First-principles data

Task: estimate the DD-PBE0 result for SrO3 in No. 41 (at 15 GPa).
Answer: calculated band gap 6.4 eV

Q: What does hybrid DFT (HSE06) give for W3Rh in No. 71 (remark: doubtful: it includes the strain energy of another functional's geometry)?
A: The energy of formation is 0.2 eV/atom.

Task: estimate the hybrid DFT (HSE06) result for CaLaPdAu in F-43m.
Answer: calculated band gap 0.0 eV

Task: estimate the r²SCAN+SOC result for LaAl2Sb in No. 123.
Answer: volume 24 Å³/atom

Task: estimate the DFT (LDA) result for CaHfIrAl in No. 216.
Answer: onset of strong absorption (10 per μm) 1.576 eV, reflectance at 589 nm 64.61 %, refractive index at 589 nm 5.150, extinction coefficient at 589 nm 4.514, refractive index at 193 nm 1.462 and extinction coefficient at 193 nm 2.221

Q: What does hybrid DFT (HSE06) give for Sn2ZnO3 in P21/m (remark: without LO-TO splitting)?
A: The top optical phonon is 606 cm-1.

Task: estimate the HSEsol result for Sc3Bi2Se in No. 71 (remark: without LO-TO splitting).
Answer: top optical phonon 235 cm-1

Task: estimate the DFT-PBEsol result for Ta2NbCN2 in No. 40.
Answer: volume 11 Å³/atom

Q: What does PBEsol+D3(BJ) give for Sr2Mg4Bi3Sb in No. 38?
A: The shear modulus (Hill average) is 12.58 GPa, the Young's modulus (Hill average) is 34.23 GPa, the highest zone-centre vibration of the computed cell is 301.2 cm⁻¹, the energy of mixing from SrMg2Bi2 and SrMg2Sb2 in the I4/mmm structure is 0.945 meV/atom, the Poisson's ratio (Hill average) is 0.361 and the longitudinal speed of sound in a polycrystal is 3.096 km/s.

Task: estimate the HISS result for Ba2SrLa3Ca6 in No. 107 (-1.5% biaxial strain in the (110) plane).
Answer: density of states within about 0.4 eV of the Fermi level 1.164 states/eV per atom, energy relative to the unstrained cell 1.449 meV/atom and mean in-plane stress, positive in tension -0.325 GPa

Task: estimate the hybrid DFT (HSE06) result for TiV2Ru in F-43m.
Answer: lowest optical phonon at the zone centre (negative if imaginary) 211.8 cm⁻¹

Task: estimate the r²SCAN+D3(BJ) result for CdI2-type tin(IV) selenide (+3.38% shear strain between [11-20] and [0001]).
Answer: energy relative to the unstrained cell 0.845 meV/atom and shear stress 0.303 GPa